Simulation summary

[GGA-PBEsol] polar o-HfO2 with 6.25% of the cations replaced by Gd and 1.56% of the O sites left vacant as compensation, (001)-oriented film, ε = +2% (biaxial), one Hf30Gd2O63 special quasirandom structure, monodomain, x1 along the long cell axis, x3 along P referenced to fluorite (remark: not checked against measurements): e33 piezoelectric coefficient = -1.96 C/m², e31 piezoelectric coefficient = -2.77 C/m², e32 piezoelectric coefficient = -1.76 C/m², e15 piezoelectric coefficient = -0.57 C/m², e24 piezoelectric coefficient = 0.43 C/m²
[r2SCAN+rVV10] hydroxyl-terminated m-HfO2(-111) with 2.3 terminal and 2.3 bridging OH groups per nm², periodic surface cell, 1.31 nm² in area: E_v of the slab's upper half relative to E_vac = -7.01 eV, E_CBM − E_vac for the slab's top half = -2.14 eV
[r2SCAN on HSE06 geometries] diamond cubic silicon (Fd-3m), H_{i}–O_{i} complex, charge 0, spin 1/2, about Cs symmetry, nucleus: Si with 1 H at 1.56 Å, 1 O at 1.62 Å and 2 Si at 2.30 Å, 3.02 Å from the atom with the most spin (remark: this charge is never the stable one; probably depends on the cell's size): net spin within the atom's Voronoi cell = 0.078 electrons
[HSE06 ΔSCF on r2SCAN+rVV10 geometries] silylated SiO2 (α-cristobalite, (101) face) with 2.4 –OSi(CH₃)₃ and 2.4 residual OH per nm², N atom (in a molecule with no bond to the surface; bonded to 2 C; accepting an H bond from O) of intact adsorbed pyridine, surface coverage 0.61 nm⁻² (remark: its lab check passed, but had no case like this; one of several forms of this termination): N 1s XPS binding energy referred to the vacuum level of the surface before adsorption and calibrated to a single measured peak = 404.53 eV
[harmonic transition-state theory on r2SCAN+rVV10//rev-vdW-DF2] the reaction Al(C2H5)3* + TiCl4* → Al(C2H5)3Cl* + TiCl3* on Al-terminated γ-TiAl(110) (remark: the same calculation in rev-vdW-DF2 missed its lab check on barriers; the slab's lower magnetic state isn't used): log10 k_fwd (s⁻¹ per site, unit coverages) at 200 °C = -0.1, log10 k_fwd (s⁻¹ per site, unit coverages) at 300 °C = 2.4, log10 k_fwd (s⁻¹ per site, unit coverages) at 400 °C = 4.1
[RPBE//PBE0-D3(BJ)] gas-phase reaction AlH2(Me-amd) → AlH + HMe-amd, HMe-amd: N,N'-dimethylacetamidine, Me-amd: N,N'-dimethylacetamidinate (remark: not checked against measurements): Δ_rH(298 K) = 274.6 kJ mol⁻¹
[PBEsol on r2SCAN geometries] tantalum carbide (Fm-3m), Al diffusing by the vacancy mechanism, at a Ta lattice site with a paired Ta vacancy, rich limits bounded by the pure elements or by spontaneously forming vacancies, no competing compounds included (remark: the same calculation in r2SCAN missed its lab check; diffusion in real samples may be far faster): E_a for diffusion, equilibrium c_v, Ta-rich = 8.57 eV, E_a for diffusion, equilibrium c_v, C-rich = 8.14 eV
[r2SCAN+rVV10//rev-vdW-DF2] the reaction CH2C(CH2)NC(CH2)N* → CH2C(CH2)N* + CH2CN* on Ni-terminated δ-Ni2Si(100) (axes b < a < c) (remark: the same calculation in rev-vdW-DF2 missed its lab check): activation barrier relative to the adsorbed reactant = 1.03 eV
[scalar-relativistic r2SCAN] isolated system of one neutral palladium atom and one neutral tellurium atom, lowest-energy state found, ratio of the interatomic potential to the unscreened nuclear repulsion (remark: not checked against measurements): Coulomb screening factor for atoms 0.8 Å apart = 0.0154, Coulomb screening factor for atoms 0.9 Å apart = 0.0109, Coulomb screening factor for atoms 1 Å apart = 0.00779, Coulomb screening factor for atoms 1.1 Å apart = 0.00552, Coulomb screening factor for atoms 1.2 Å apart = 0.00384, Coulomb screening factor for atoms 1.3 Å apart = 0.00263
[RPBE//r2SCAN+rVV10] amorphous Si3N4 with NH2 and NH (rearranged, 1.7 NH2/nm² replaced by Cl), reaction NH2(surface) + HCl(g) → Cl(surface) + NH3(g), periodic surface cell, 1.16 nm² in area (remark: not checked against measurements; its edge-sharing tetrahedra may be unusually reactive; one patch of a glass that a learned potential made): avg. reaction energy, zero to current coverage = -0.50 eV, average reaction energy from 0.9 per nm² to this coverage = -0.41 eV
[r2SCAN+rVV10] a free-standing (001) film of 6 cation layers cut from tetragonal (P42/nmc) ZrO2, indexed on a 3.6 × 3.6 × 5.2 Å cell, with 2 H2O taken up on each face per 26 Å² cell (remark: not checked against measurements; the film left that phase as it relaxed, and what it became depends on the search): ⟨q_Bader⟩ of cations in cation layer 1 (surface layer = 1, average of both faces) = 2.66 e, ⟨q_Bader⟩ of cations in cation layer 2 (surface layer = 1, average of both faces) = 2.67 e, ⟨q_Bader⟩ of cations in cation layer 3 (surface layer = 1, average of both faces) = 2.67 e
[transition-state theory on optB88-vdW//r2SCAN+rVV10] amorphous Al2O3 with 7.2 OH/nm², reaction AcOH → OAc* + H* (by O-H scission; AcOH = acetic acid), 1.11 nm² slab cell, gas phase at 10 Pa (remark: r2SCAN+rVV10 missed its lab check on sticking probabilities; includes a surface proton's move; one patch of a glass that a learned potential made; the product can fall back, so it assumes a further step that takes 1 s; the slab has a lower form): log10 of net reaction events per site per second at 150 °C, disregarding competing reactions = 0.6, log10 of net reaction events per site per second at 250 °C, disregarding competing reactions = -0.2, log10 of net reaction events per site per second at 350 °C, disregarding competing reactions = -2.2, log10 of net reaction events per site per second at 450 °C, disregarding competing reactions = -3.7
[GGA-PBEsol] platinum (Fm-3m), freestanding nanowire (growth direction [111], diameter 1.25 nm), 55 atoms/cell: mean relative bond-length change Δd/d_0 on relaxing the ideal bulk-truncated structure = -1.0 %, maximum internuclear distance across the wire = 11.0 Å
[r2SCAN ΔSCF on r2SCAN+rVV10 geometries] pristine Ir(111), C atom (in CO; bonded to O, and to Ir of the surface) of reacted COS (split into CO (on Ir) and S (on Ir)), surface coverage 0.98 nm⁻² (remark: not checked against measurements; other products may be lower): XPS chemical shift of C 1s vs. C bonded to O and S in the free COS molecule, corrected by adding the adsorbate-free surface's work function = -3.70 eV, initial-state part of the C 1s shift (relative to C bonded to O and S in gaseous COS, after adding the adsorbate-free surface's work function) = -0.09 eV, final-state (screening) part of the C 1s shift (relative to C bonded to O and S in gaseous COS, after adding the adsorbate-free surface's work function) = -3.61 eV
[rev-vdW-DF2] surface-bound CH3CH2CH2 on silicon-terminated C54-TiSi2(111) (remark: this method missed its lab check): formation energy relative to CH4(g) and H2(g) = 1.42 eV
[GGA-PBEsol] rutile-type TiO2–GeO2 superlattice with (001) interfaces, (m, n) = (2, 2) cation layers, stress σ = 0, space group P-421m (remark: not checked against measurements): calculated E_g = 1.47 eV